{"compound": "C₂H₄ adsorbed on Si-terminated IrSi(011) (axes b < a < c)", "method": "detailed balance with unit sticking on optB88-vdW//rev-vdW-DF2", "remark": "the same calculation in rev-vdW-DF2 missed its lab check on binding energies", "log10(k_des/s⁻¹) at 200 °C": 6.2, "log10(k_des/s⁻¹) at 300 °C": 8.1, "log10(k_des/s⁻¹) at 400 °C": 9.4}
{"compound": "CH₃ on the (110) surface of molybdenum", "method": "detailed balance with unit sticking on optB88-vdW//rev-vdW-DF2", "remark": "the same calculation in rev-vdW-DF2 missed its lab check on binding energies", "log10(k_des/s⁻¹) at 200 °C": -10.0, "log10(k_des/s⁻¹) at 300 °C": -5.3, "log10(k_des/s⁻¹) at 400 °C": -2.1}